Calculated properties

Y2AuAl8 [P4/mmm]
functional: DFT-r2SCAN
occupation n_4d per Y atom: 2.7
centroid of the occupied Y 4d PDOS (E_F = 0): -2.68 eV
occupation n_5d per Au atom: 9.5
centroid of the occupied Au 5d PDOS (E_F = 0): -7.04 eV
occupation n_3p per Al atom: 2.1
centroid of the occupied Al 3p PDOS (E_F = 0): -3.66 eV

hexagonal BaHg2 [P6/mmm]
functional: DFT-r2SCAN
plasma frequency ω_p: 4.15 eV
root-mean-square Fermi velocity: 4.94 ×10⁵ m/s
ρλ: 16.8 ×10⁻¹⁶ Ω m²
lowest plasma frequency ω_p: 3.95 eV
ħω_p (max): 4.25 eV
product of resistivity and electron mean free path along the most favourable axis: 16.2 ×10⁻¹⁶ Ω m²

orthorhombic Sr3TeO4I2 [Amm2]
functional: r2SCAN shifted to the HSE06 gap
n_a(589 nm): 2.04
refractive index n along [010] at λ = 589 nm: 2.04
refractive index at 589 nm for light polarized along c: 1.94

tetragonal La3AgIn12 [P4/mmm]
functional: DFT-r2SCAN
width of the photon-energy range with hyperbolic dispersion: 0.00 eV
interband ε_2 averaged over 800–2500 nm: 63